Calculated properties

reaction MoCp(CO)(NO)* → MoCp(CO)* + NO* on Mo(321) | r²SCAN+rVV10//rev-vdW-DF2 (remark: the same calculation in rev-vdW-DF2 missed its lab check) | forward barrier E$_a$,fwd, referenced to the adsorbed reactant: 0.46 eV
the reaction Ir(MeCp)(chd)* → Ir(MeCp)* + chd* on Ir(211) precovered with 7.7 NH per nm², 1.82 nm² cell, chd: 1,3-cyclohexadiene | RPBE//rev-vdW-DF2 (remark: an adsorbate's ring lies on the surface, and has nearly left its metal; the barrier may be far too high, as the path may not begin at the reactant's lowest pose; a lower path may have been missed; DFT didn't follow the whole path; the reactant is unbound in this method, so this means little) | forward barrier E$_a$,fwd, referenced to the adsorbed reactant: 1.86 eV
reaction Ru(tmm)(CO)3* → Ru(tmm)(CO)2* + CO* on Ru(10-15) precovered with 8.9 NH per nm², 1.69 nm² cell, tmm: trimethylenemethane | rev-vdW-DF2 (remark: this method missed its lab check on clean surfaces' barriers) | forward barrier E$_a$,fwd, referenced to the adsorbed reactant: 0.13 eV | apparent activation barrier, referenced to the gas-phase reactant: -1.84 eV
the reaction Rh(CH2CHCHCH2)(Cp)* → Rh(CH2CHCHCH)(Cp)* + H* on Rh(111) | rev-vdW-DF2 (remark: this method missed its lab check; an adsorbate's ring lies on the surface, and has nearly left its metal; DFT didn't follow the whole path) | forward barrier E$_a$,fwd, referenced to the adsorbed reactant: 0.63 eV
reaction AlH2(Cp)* → AlH(Cp)* + H* on Al-terminated NiAl(100) | r²SCAN+rVV10//rev-vdW-DF2 (remark: the same calculation in rev-vdW-DF2 missed its lab check; an adsorbate's ring lies on the surface, and has nearly left its metal) | forward barrier E$_a$,fwd, referenced to the adsorbed reactant: 0.74 eV